Simulation summary

crystal & symmetry & system & method & remark & result \\
\hline
tetragonal Gd2MnFeSi2 (gadolinium manganese iron silicide) & P-4m2, no. 115 & - & DFT (PBEsol) & - & density of states within about 0.2 eV of the Fermi level 1.030 states/eV per atom; spin polarisation near the Fermi level -42.92 %; largest spin moment on one atom 6.875 μB \\
monoclinic TaNb3V2C3 (tantalum niobium vanadium carbide) & Cm, no. 8 & +6.75% shear strain between [001] and [010] & DFT (PBEsol) & - & density of states within about 0.2 eV of the Fermi level 0.430 states/eV per atom; energy relative to the unstrained cell 17.34 meV/atom; shear stress 6.324 GPa \\
tetragonal HfZrN2 (hafnium zirconium nitride) & P4/mmm, no. 123 & - & DFT (PBE) & - & density of states within about 0.2 eV of the Fermi level 0.321 states/eV per atom; mean Fermi velocity 9.789 10⁵ m/s \\
monoclinic Hf3IrSi4 (hafnium iridium silicide) & Pm, no. 6 & - & r2SCAN+rVV10 & - & density of states within about 0.2 eV of the Fermi level 0.348 states/eV per atom \\
hexagonal Ru2Pt intermetallic & P6_3/mmc, no. 194 & - & DFT (PBEsol) & - & density of states within about 0.2 eV of the Fermi level 1.147 states/eV per atom; Drude plasma energy (mean over directions) 7.154 eV; Drude plasma energy (in the basal plane) 7.449 eV; Drude plasma energy (along c) 6.522 eV; resistivity times mean free path, ρλ (mean over directions) 5.059 10⁻¹⁶ Ω m²; resistivity times mean free path, ρλ (in the basal plane) 4.897 10⁻¹⁶ Ω m² \\
monoclinic Pd3PtGe2Si2 & Pm, no. 6 & +1% uniaxial strain along [100] & DFT (PBE) & - & density of states within about 0.2 eV of the Fermi level 0.275 states/eV per atom \\
cubic ReO3 & Pm-3m & - & LAK & - & density of states within about 0.2 eV of the Fermi level 0.227 states/eV per atom; mean Fermi velocity 8.489 10⁵ m/s \\
rhombohedral TiWMoC2 (titanium tungsten molybdenum carbide) & R3m, no. 160 & - & r2SCAN meta-GGA & - & density of states within about 0.2 eV of the Fermi level 0.662 states/eV per atom \\
cubic MoGe (molybdenum germanide) & P2_13, no. 198 & -1% biaxial strain in the (001) plane & r2SCAN meta-GGA & - & density of states within about 0.2 eV of the Fermi level 0.692 states/eV per atom \\
trigonal PbGe7 (lead germanide) & P3m1, no. 156 & +1.2% uniaxial strain along [1-100] & DFT (PBEsol) & - & density of states within about 0.2 eV of the Fermi level 0.150 states/eV per atom \\
trigonal AlZrN2 (aluminum zirconium nitride) & P-3m1, no. 164 & - & vdW-DF-C09 & - & density of states within about 0.2 eV of the Fermi level 0.239 states/eV per atom; mean Fermi velocity 7.135 10⁵ m/s \\
tetragonal In4NPAs2 & P-42m, no. 111 & - & DFT (PBEsol) & doubtful & density of states within about 0.2 eV of the Fermi level 0.077 states/eV per atom \\
TiWS2Se2 & - & ultrathin sheet & DFT (PBE) & - & density of states within about 0.2 eV of the Fermi level 0.448 states/eV per atom \\
GeSi2C2 & R3m & - & GFN1-xTB (tight binding) & doubtful: it relaxed to a cell whose proportions differ from the given one's by over 8% & density of states within about 0.2 eV of the Fermi level 0.253 states/eV per atom \\
orthorhombic WGeSi & Cmcm, no. 63 & - & r2SCAN meta-GGA & doubtful & density of states within about 0.2 eV of the Fermi level 0.108 states/eV per atom \\
hexagonal SbNbP2Cl2 & P-6m2, no. 187 & - & DFT-LDA & - & density of states within about 0.2 eV of the Fermi level 0.515 states/eV per atom \\